Calculated properties

[a mean-field microkinetic model on optB88-vdW//rev-vdW-DF2 (worse than guessing on published processes)] thermal ALD of WSi2 on Si-terminated tetragonal WSi2(112) using W(CO)6, SiHCl3 and H2 in sequence, doses: 10 Pa for 2 s then 100 Pa for 10 s then 100 Pa for 10 s, with 5 s purges (remark: this model missed its lab check; growth from the precursor alone may be false; the model has no sink for the precursor's carbon, so any that stays limits growth; unlimited, CVD-like growth from an endless supply of gas, off the film's composition, with solid WC favoured): net growth per cycle (GPC) of Si at 300 °C = 0.00 atoms/nm², net growth per cycle (GPC) of W at 300 °C = 3.6 atoms/nm²